Simulation summary

a collision-limit estimate on r2SCAN-D4//PBE0-D3(BJ) run on gas-phase reaction SeH(SiH3) → SeH + SiH3 (remark: not checked against measurements) finished: log10 k_∞ (s⁻¹), upper bound, 200 °C = -16.8, log10 k_∞ (s⁻¹), upper bound, 300 °C = -11.0, log10 k_∞ (s⁻¹), upper bound, 400 °C = -6.9
LAK on r2SCAN geometries run on amorphous mixed oxide of indium, gallium and zinc in the atomic proportions 1:3:2, In atom (bonded to 6 O; to 5 O without the defect; 3.74 Å from the defect) at an O vacancy holding one H (charge +1; as H on metal; the missing O was bonded to 3 Ga and 1 Zn; nearest metals Ga at 1.8 Å, Ga at 2.2 Å, Ga at 2.3 Å, Zn at 2.3 Å and Ga at 2.9 Å) (remark: such values missed their lab check, which had only other elements; a learned potential made the glass) finished: ¹¹⁵In quadrupole coupling C_Q (eQV_zz/h) = 239 MHz